Computed values

magnesium boronitride (space group No. 123), at 5 GPa
functional: DFT (r2SCAN)
bulk modulus: 146 GPa

Ag3SbS2Te2 (space group C2)
functional: DFT (PBEsol)
bulk modulus: 34 GPa

K2Li2HfSe4 (space group No. 12)
functional: DFT (PBEsol)
bulk modulus: 34 GPa

Cu2PbSTeSe (space group No. 4)
functional: PET-MAD-S 1.6 (machine-learned potential)
bulk modulus: 53 GPa

ZrPt2Cu (space group I4/mmm)
functional: hybrid DFT (HSE06)
bulk modulus: 205 GPa

Mn2AlSi (space group No. 123)
functional: PET-OMat-S (machine-learned potential)
bulk modulus: 166 GPa

CaNiPd (space group No. 74)
functional: PET-OMat-S (machine-learned potential)
bulk modulus: 91 GPa

KMnF2Cl2 (space group No. 123)
functional: PET-OMat-S (machine-learned potential)
bulk modulus: 40 GPa